First-principles data

PBEsol ΔSCF on r²SCAN geometries gives Hf on Si's site next to a vacancy of Si in alpha-quartz SiO2 [P3221] (charge 0, atom: O with 2 O at 1.44 to 1.48 Å and 1 Hf at 2.44 Å, part of the defect) (remark: such values missed their lab check; less sure, as charge may have moved towards the hole) a ΔBE(O 1s) vs. defect-free bulk of 3.70 eV. PBEsol predicts that zinc on a lattice site in body-centered cubic tungsten (remark: this method missed its lab check) has an isotropic elastic dipole (positive for lattice expansion) of -3.5 eV.